DFT results

A Sn-on-Ga substitution (SnGa) in ZnInGaO4 (No. 160) was studied in r2SCAN with HSE06 band edges (remark: further charges may be stable), where its (+/0) CTL above the VBM equals 2.98 eV.

Within HSE06, Ni on Si's site in amorphous Si3N4 (mean over sites) (remark: this method failed its lab check in oxides; a learned potential made the glass; the carrier often lies away from the defect) is found to have a (0/−) CTL above the VBM of 0.73 eV and a (0/−) CTL below the CBM of 3.48 eV.

Within HSE06, an As vacancy (VAs) in Ca3In2As4 (No. 58) (Wyckoff position 4g (0.26, 0.57, 0)) is found to have a (+/0) CTL above the VBM of 0.47 eV, a (+/0) CTL below the CBM of 0.40 eV, a (0/−) CTL above the VBM of 0.57 eV and a (0/−) CTL below the CBM of 0.30 eV.

Within r2SCAN with HSE06 band edges, interstitial Cu in rutile MgF2 (P42/mnm) (remark: further charges may be stable) is found to have a (3+/2+) CTL above the VBM of 0.35 eV, a (+/−) CTL above the VBM of 7.76 eV and a (+/−) CTL below the CBM of 1.71 eV.

Within HSE06, a Ba vacancy (VBa) in Ba2P2TeO9 (No. 2) (Wyck. 2i, x/a = 0.37, y/b = 0.81, z/c = 0.42) (remark: further charges may be stable) is found to have a (2+/0) CTL above the VBM of 0.83 eV, a (2+/0) CTL below the CBM of 4.33 eV, a (0/−) CTL above the VBM of 1.00 eV and a (0/−) CTL below the CBM of 4.16 eV.

Interstitial Ti in PbTi2O6 (C2/m) was studied in r2SCAN with HSE06 band edges (remark: further charges may be stable), where its (+/0) CTL above the VBM equals 2.21 eV.

A Cu-on-In substitution (CuIn) in InP was studied in HSE06 (remark: further charges may be stable), where its (−/2−) CTL above the VBM equals 0.71 eV and its (−/2−) CTL below the CBM equals 0.70 eV.

A Mg-on-Ti substitution (MgTi) in rutile (TiO2) was studied in r2SCAN with HSE06 band edges (remark: further charges may be stable), where its (0/2−) CTL above the VBM equals 0.23 eV.